Calculated properties

* gas-phase dissociative ionization e⁻ + Ta(NtBu)(NH2)3 → Ta(NH2)3⁺ + NtBu + 2 e⁻: ωB97M-V//ωB97X-D3(BJ) (remark: not checked against measurements) thermochemical threshold at 0 K 11.69 eV
* substitutional I at a lattice site 3.9 Å below the stepped Ru(10-15) surface: r2SCAN+rVV10 on rescaled rev-vdW-DF2 geometries (remark: the same calculation in rev-vdW-DF2 missed its lab check on pure metals) substitution energy of I for Ru (I referenced to gas-phase HI minus ½ H2, Ru to solid Ru) 3.81 eV
* SiO2 on the (001) surface of Si0.75Ge0.25 constrained in plane to the silicon lattice, Si atom (bonded to 3 O at 1.64 Å and 1 Ge at 2.46 Å; 1.4 Å into the amorphous SiO2 from the interface) in a stack: PBEsol ΔSCF on HSE06 geometries (remark: atoms' shifts narrowly missed their lab check; one small model of the interface; the alloy is an ordered stand-in; the frozen core made Si's shifts 12% too large in test molecules; includes this model's interface dipole) Si 2p binding energy shift relative to the average inside the Si0.75Ge0.25 layer 2.82 eV, initial-state ΔBE(Si 2p) vs. mean line in the Si0.75Ge0.25 interior 1.68 eV, Si 2p binding-energy shift due to final-state effects (reference: average line inside the Si0.75Ge0.25) 1.14 eV
* C (carbon) (space group Fd-3m), PKA on the C sublattice, primary knock-on atom with 4 bonds to C, given 39.1 eV of kinetic energy along [-1 -0.52 -0.09], 43° from head-on with a bonded neighbor, aimed 0.8 Å wide of the C atom 2.4 Å ahead, one 184-atom simulation at 0 K: r2SCAN molecular dynamics time at which the potential energy reaches its maximum 26.4 fs, PKA displacement magnitude Δr at maximum E_pot 2.40 angstrom, minimum C–C distance reached in the cell 1.06 angstrom
* BP (boron phosphide) (space group F-43m), Mg substituting for B at the (111) coherent twin boundary, rotation twin, charge state -1, relative to the same bulk site on the lower-energy side of the polar boundary: HSE06 on r2SCAN geometries (VASP) (remark: not checked against measurements; uncertain by about 0.005 eV from the potential step across the fault) E_site (hexagonal stacking, 1.0 Å from the fault midplane toward the anion face) -0.090 eV, site energy at 1.6 Å from the fault center toward the cation face (cubic stacking) -0.191 eV
* CH3CHC* on Si-terminated HfSi(210) (cell axes b < c < a): rev-vdW-DF2 d(C_ads–Si_surf), shortest 1.90 angstrom, d(C_ads–Hf_surf), shortest 2.22 angstrom, longest C–C bond in the adsorbed species 1.50 angstrom, longest C-H bond length in the adsorbate 1.11 angstrom
* polar orthorhombic (Pca21) ZrO2 with Y on 6.25% of the cation sites and Ta on 6.25% of the cation sites, -2% biaxially strained (001) film, disorder represented by a single Zr28Y2Ta2O64 SQS, concerted polarization flip along the tetragonal pathway: PBEsol (remark: not checked against measurements) polarisation switching barrier 36.3 meV per formula unit, energy of the polarization-reversed state with respect to the starting state, for a fixed dopant arrangement -3.6 meV per formula unit, Psp (half the switching charge along c) 59.9 μC cm⁻²
* the gas-phase reaction Mo(CF3)Cl5 → MoCl5 + CF3: PBE0-D3(BJ) BDE_298 22.9 kJ/mol, entropy of reaction at 298 K and 1 bar 186 J/(mol K)